compound, space group, system, method, mean density of states in a window of roughly ±0.4 eV centred on E_F [states/eV per atom]
Ba4GeP, Fddd, "Ga substituting for Ge, 1 in 4", HSE06 hybrid DFT, 0.485